Calculated properties

amorphous SiOCN with 11 at.% H (Si₄₀O₄₀N₁₈C₁₀H₁₄ model), reaction Si-C + HF → Si-F + H-C of one molecule with one Si-C bond, at one 1.98 Å bond picked for a low product, with the attacked Si bonded to 3 O and 1 C, and the leaving C to 2 H and 2 Si at angles of 101°, 102° and 140° to the bond, in the product / r2SCAN+rVV10 (remark: the glass is a bond-switching model) / net Bader charge of the silicon atom under attack: 3.27 e / partial charge (Bader) on the leaving C: -0.80 e / net Bader charge on the reacting molecule's F: -0.85 e / net atomic charge of the transferred H from Bader analysis: 0.11 e
hydrogenated amorphous silicon carbonitride (SiCN:H) with 39% H (modelled as Si36N22C28H54), reaction Si-N + H2S → Si-SH + H-N of one molecule with one Si-N bond, at one 1.79 Å bond picked for a low product, with the attacked Si bonded to 4 N, and the leaving N to 3 Si at angles of 112° and 127° to the bond, at the transition state / r2SCAN+rVV10 (remark: the glass is a bond-switching model) / net Bader charge of the silicon atom under attack: 3.03 e / partial charge (Bader) on the leaving N: -2.17 e / net Bader charge on the reacting molecule's S: -0.46 e / net atomic charge of the transferred H from Bader analysis: 0.35 e
Si₃₂C₁₆O₄₈H₃₂ model of organosilicate glass (SiCOH) in which one bridge in four is CH₂, reaction Si-C + HF → Si-F + H-C of one molecule with one Si-C bond, at one 1.87 Å bond picked for a low product, with the attacked Si bonded to 2 O and 2 C, and the leaving C to 2 H and 2 Si at angles of 107°, 111° and 116° to the bond, before the molecule comes / r2SCAN+rVV10 (remark: the glass is a bond-switching model) / net Bader charge of the silicon atom under attack: 3.03 e / partial charge (Bader) on the leaving C: -1.46 e
amorphous SiN:H containing 20 at.% hydrogen (modeled as Si₄₄N₆₂H₂₆), reaction Si-H + H2S → Si-SH + H2 of one molecule with one Si-H bond, at one 1.48 Å bond picked for a low transition state, with the attacked Si bonded to 1 H and 3 N, and the leaving H to 1 Si, in the product / r2SCAN+rVV10 (remark: the glass is a bond-switching model; other bonds change too) / net Bader charge of the silicon atom under attack: 2.99 e / net Bader charge on the reacting molecule's S: -0.77 e
organosilicate glass (SiCOH) with one methyl group to each Si (modelled as Si22C22O33H66), reaction Si-O + HBr → Si-Br + H-O of one molecule with one Si-O bond, at one 1.65 Å bond picked for a low product, with the attacked Si bonded to 3 O and 1 C, and the leaving O to 2 Si at an angle of 128° to the bond, with the molecule beside it, before it reacts / r2SCAN+rVV10 (remark: the glass is a bond-switching model) / net Bader charge of the silicon atom under attack: 3.14 e / partial charge (Bader) on the leaving O: -1.64 e / net Bader charge on the reacting molecule's Br: -0.16 e / net atomic charge of the transferred H from Bader analysis: 0.18 e
densified amorphous SiO2, reaction Si-O + H2O → Si-OH + H-O of one molecule with one Si-O bond, at one 1.63 Å bond picked as typical, with the attacked Si bonded to 4 O, and the leaving O to 2 Si at an angle of 131° to the bond, before the molecule comes / r2SCAN+rVV10 (remark: the glass is a bond-switching model) / net Bader charge of the silicon atom under attack: 3.26 e / partial charge (Bader) on the leaving O: -1.63 e
a-SiC:H with 42 at.% H (modeled as Si₄₀C₄₄H₆₀), reaction Si-H + NH3 → Si-NH2 + H2 of one molecule with one Si-H bond, at one 1.49 Å bond picked as typical, with the attacked Si bonded to 1 H, 2 C and 1 Si, and the leaving H to 1 Si, in the product / r2SCAN+rVV10 (remark: the glass is a bond-switching model) / net Bader charge of the silicon atom under attack: 1.74 e / net Bader charge on the reacting molecule's N: -1.58 e
porous organosilicate glass (SiCOH) with two methyl groups to three Si (modelled as Si27C18O45H54), reaction Si-O + HCl → Si-Cl + H-O of one molecule with one Si-O bond, at one 1.61 Å bond picked as typical, with the attacked Si bonded to 4 O, and the leaving O to 2 Si at an angle of 149° to the bond, in the product / r2SCAN+rVV10 (remark: the glass is a bond-switching model) / net Bader charge of the silicon atom under attack: 3.19 e / partial charge (Bader) on the leaving O: -1.48 e / net Bader charge on the reacting molecule's Cl: -0.76 e / net atomic charge of the transferred H from Bader analysis: 0.65 e
amorphous SiO2 with one OH group to six Si (modelled as Si36O75H6), reaction Si-OH + HCl → Si-Cl + H2O of one molecule with one Si-OH bond, at one 1.62 Å bond picked for a low transition state, with the attacked Si bonded to 4 O, and the leaving O to 1 H and 1 Si at an angle of 118° to the bond, in the product / r2SCAN+rVV10 (remark: the glass is a bond-switching model) / net Bader charge of the silicon atom under attack: 3.19 e / net Bader charge on the reacting molecule's Cl: -0.76 e
methylated silica glass (SiCOH) with three Si atoms per methyl group (simulation cell Si₃₀C₁₀O₅₅H₃₀), reaction Si-O + H2 → Si-H + H-O of one molecule with one Si-O bond, in the transition-state structure for one 1.63 Å bond of the attacked SiO4 unit, selected for a low-energy TS, the leaving O bridging 2 Si at an angle of 126° / r2SCAN+rVV10 (remark: the glass is a bond-switching model) / net Bader charge of the silicon atom under attack: 3.21 e / partial charge (Bader) on the leaving O: -1.53 e / Bader charge on the attacking H atom of the molecule: -0.50 e / net atomic charge of the transferred H from Bader analysis: 0.45 e
hydrogenated amorphous silicon carbonitride (SiCN:H) with 21% H (modelled as Si46N32C26H28), reaction Si-H + HF → Si-F + H2 of one molecule with one Si-H bond, at one 1.48 Å bond picked for a low product, with the attacked Si bonded to 1 H and 3 N, and the leaving H to 1 Si, before the molecule comes / r2SCAN+rVV10 (remark: the glass is a bond-switching model) / net Bader charge of the silicon atom under attack: 2.99 e / partial charge (Bader) on the leaving H: -0.68 e
F-doped silicon oxide (SiOF) with 7 at.% F (amorphous Si₃₆F₈O₆₈ model), reaction Si-F + HF → Si-F + HF of one molecule with one Si-F bond, at one 1.58 Å bond picked as typical, with the attacked Si bonded to F at 1.58, O at 1.60, O at 1.61 and O at 1.61 Å, and the leaving F to 1 Si, with the molecule beside it, before it reacts / r2SCAN+rVV10 (remark: the glass is a bond-switching model) / net Bader charge of the silicon atom under attack: 3.28 e / partial charge (Bader) on the leaving F: -0.85 e / net Bader charge on the reacting molecule's F: -0.78 e / net atomic charge of the transferred H from Bader analysis: 0.76 e